I4/mcm Nb5Ge3(101) on Fm-3m K2Te(111); r2SCAN+rVV10 (remark: this method failed a lab check: work of separation); ideal work of separation 0.802 J/m²